DFT results

Crystal & Theory & Remark & Result & experimental value \\
\hline
I4/m Hf5Te4(110) on R-3 MgPdF6(11-20) & r²SCAN+rVV10 with HSE06 band edges & this method failed a lab check: a barrier's change between two metals on one substrate & Schottky barrier height for electrons 0.759 eV; Schottky barrier height for holes 3.48 eV & - \\
P-6m2 TaN(10-10) on I-43d Bi4Si3O12(110) & r²SCAN+rVV10 with HSE06 band edges & this method failed a lab check: a barrier's change between two metals on one substrate & Schottky barrier height for electrons 1.69 eV; Schottky barrier height for holes 3.14 eV & - \\
I4/mmm Pt2Si(101) on Cmcm Al2TiO5(010) & r²SCAN+rVV10 with HSE06 band edges & this method failed a lab check: a barrier's change between two metals on one substrate & Schottky barrier height for electrons 1.04 eV; Schottky barrier height for holes 3.68 eV & - \\
Pm-3m ScPt3(100) on I4/mmm Ca4P2O(001) & r²SCAN+rVV10 with HSE06 band edges & this method failed a lab check: a barrier's change between two metals on one substrate & Schottky barrier height for electrons 0.475 eV; Schottky barrier height for holes 1.56 eV & - \\
Im-3m Fe(110) on R-3c TeO3(12-32) & r²SCAN+rVV10 with HSE06 band edges & this method failed a lab check: a barrier's change between two metals on one substrate & Schottky barrier height for electrons 0.232 eV; Schottky barrier height for holes 2.91 eV & - \\
a-Zr$_{0.8}$Sc$_{0.2}$O$_{1.9}$ deposited on 4H-SiC & r²SCAN with hybrid band edges & a learned potential made the glass; this method failed a lab check: barrier for electrons & electron barrier height 0.455 eV & - \\
silver/beryllium telluride (110) & r²SCAN with HSE06 band edges & this method failed a lab check: a barrier's change between two contacts on one III–V crystal; this method failed a lab check: a barrier's change between two nitrides or other such compounds on Si or Ge & Schottky barrier height for electrons 1.88 eV; Schottky barrier height for holes 0.527 eV & - \\
hexagonal hafnium(0001) contact on trigonal SrZn$_{2}$As$_{2}$(0001) & r²SCAN+rVV10 with HSE06 band edges & this method failed a lab check: a barrier's change between two metals on one substrate & Schottky barrier height for electrons 0.369 eV; Schottky barrier height for holes 0.718 eV & - \\
tin/cadmium sulfide (0001) & r²SCAN with HSE06 band edges & this method failed a lab check: a barrier's change between two contacts on one III–V crystal; this method failed a lab check: a barrier's change between two nitrides or other such compounds on Si or Ge & Schottky barrier height for electrons 0.160 eV; Schottky barrier height for holes 2.00 eV & - \\
C49 zirconium disilicide (010) contact on tetragonal silver aluminum selenide (103) & r²SCAN+rVV10 with HSE06 band edges & this method failed a lab check: a barrier's change between two metals on one substrate & Schottky barrier height for electrons 0.717 eV; Schottky barrier height for holes 1.60 eV & - \\
hexagonal magnesium(10$\bar{1}$0) contact on trigonal Mg$_{3}$Nb$_{6}$O$_{11}$(0001) & r²SCAN+rVV10 with HSE06 band edges & this method failed a lab check: a barrier's change between two metals on one substrate & Schottky barrier height for electrons 0.268 eV; Schottky barrier height for holes 0.914 eV & - \\
α-Al(100) contact on eulytite-type bismuth germanate (100) & r²SCAN+rVV10 with HSE06 band edges & this method failed a lab check: a barrier's change between two metals on one substrate & Schottky barrier height for electrons 1.45 eV; Schottky barrier height for holes 3.13 eV & - \\
indium(101) deposited on hafnium oxide (210) (polar orthorhombic hafnia structure) & r²SCAN+rVV10 with HSE06 band edges & - & Schottky barrier height for electrons 2.12 eV & - \\
cubic ruthenium aluminide (100) contact on hexagonal InGaO$_{3}$(0001), coincidence cell 4 & r²SCAN+rVV10 with HSE06 band edges & this method failed a lab check: a barrier's change between two metals on one substrate & Schottky barrier height for electrons 0.437 eV; Schottky barrier height for holes 2.86 eV & - \\
tetragonal tantalum dioxide (100) contact on rhombohedral magnesium cyanamide (01$\bar{1}$2), coincidence cell 2 & r²SCAN+rVV10 with HSE06 band edges & this method failed a lab check: a barrier's change between two metals on one substrate & Schottky barrier height for electrons 3.09 eV; Schottky barrier height for holes 1.94 eV & - \\
molybdenum(110) deposited on silica(0001) (quartz structure) & r²SCAN+rVV10 with HSE06 band edges & - & Schottky barrier height for electrons 2.05 eV & Mo on SiO2 (amorphous): Schottky barrier for electrons = 3.4 eV (film, 300 K, photoelectric threshold, metal into oxide, internal photoemission) \\
a-La$_{0.7}$Ta$_{0.3}$O$_{1.8}$ deposited on 4H-SiC & r²SCAN with hybrid band edges & a learned potential made the glass; this method failed a lab check: barrier for electrons & electron barrier height 0.429 eV & - \\
cubic iron(110) contact on cubic strontium zirconate (110) & r²SCAN+rVV10 with HSE06 band edges & this method failed a lab check: a barrier's change between two metals on one substrate & Schottky barrier height for electrons 0.802 eV; Schottky barrier height for holes 4.05 eV & - \\
face-centered cubic silver(111) contact on orthorhombic Sr$_{3}$Sn$_{2}$O$_{7}$(001), coincidence cell 2 & r²SCAN+rVV10 with HSE06 band edges & this method failed a lab check: a barrier's change between two metals on one substrate & Schottky barrier height for electrons 1.26 eV; Schottky barrier height for holes 2.87 eV & - \\
AgMg(110) deposited on zirconia(001) (baddeleyite structure) & r²SCAN+rVV10 with HSE06 band edges & - & Schottky barrier height for electrons 0.867 eV & - \\
rhodium(111) deposited on sodium tantalate (120) (orthorhombic perovskite structure) & r²SCAN+rVV10 with HSE06 band edges & - & Schottky barrier height for electrons 0.803 eV & - \\
amorphous Ta2O5 on 4H-SiC & r²SCAN with hybrid band edges & a learned potential made the glass; this method failed a lab check: barrier for electrons & electron barrier height 0.463 eV & - \\
Fm-3m Ir(111) on R-3m Ca2PI(0001), fit 2 & r²SCAN+rVV10 with HSE06 band edges & this method failed a lab check: a barrier's change between two metals on one substrate & Schottky barrier height for electrons 1.40 eV; Schottky barrier height for holes 0.927 eV & - \\
tantalum nitride (11$\bar{2}$0) [P$\bar{6}$m2] contact on β-BaO$_{2}$H$_{2}$(001) & r²SCAN+rVV10 with HSE06 band edges & this method failed a lab check: a barrier's change between two metals on one substrate & Schottky barrier height for electrons 1.04 eV; Schottky barrier height for holes 5.44 eV & - \\
hexagonal YGa$_{2}$(11$\bar{2}$0) contact on hexagonal lead iodide (0001) [4H polytype] & r²SCAN+rVV10 with HSE06 band edges & this method failed a lab check: a barrier's change between two metals on one substrate & Schottky barrier height for electrons -0.469 eV; Schottky barrier height for holes 2.67 eV & - \\
bcc niobium(110) contact on C-type gadolinium oxide (110) & r²SCAN+rVV10 with HSE06 band edges & this method failed a lab check: a barrier's change between two metals on one substrate; 4f levels left out & Schottky barrier height for electrons 1.14 eV; Schottky barrier height for holes 4.25 eV & - \\
monolayer GeSe on Mo(100) & r²SCAN+rVV10 with HSE06 band edges & the sheet didn't stay whole; this method failed a lab check: a barrier's change between two contacts, against spectra & Schottky barrier height for electrons 1.10 eV; Schottky barrier height for holes 0.768 eV & - \\
hexagonal titanium diboride (0001) contact on orthorhombic calcium sulfate (001) & r²SCAN+rVV10 with HSE06 band edges & this method failed a lab check: a barrier's change between two metals on one substrate & Schottky barrier height for electrons 2.65 eV; Schottky barrier height for holes 5.57 eV & - \\
α-Al(110) contact on 2H-AgAlO$_{2}$(10$\bar{1}$0) & r²SCAN+rVV10 with HSE06 band edges & this method failed a lab check: a barrier's change between two metals on one substrate & Schottky barrier height for electrons 1.19 eV; Schottky barrier height for holes 1.69 eV & - \\
rhombohedral LaCuO$_{3}$(11$\bar{2}$0) contact on γ-Sr$_{2}$GeSe$_{4}$(100) & r²SCAN+rVV10 with HSE06 band edges & this method failed a lab check: a barrier's change between two metals on one substrate & Schottky barrier height for electrons 1.07 eV; Schottky barrier height for holes 1.57 eV & - \\
orthorhombic copper germanide (001) contact on rock-salt magnesium oxide (100) & r²SCAN+rVV10 with HSE06 band edges & this method failed a lab check: a barrier's change between two metals on one substrate & Schottky barrier height for electrons 3.68 eV; Schottky barrier height for holes 3.01 eV & - \\
1L-MoSSe (S side down) contacted by hafnium nitride (100) & r²SCAN+rVV10 with HSE06 band edges & this method failed a lab check: a barrier's change between two contacts, against spectra & Schottky barrier height for electrons 0.371 eV; Schottky barrier height for holes 1.58 eV & - \\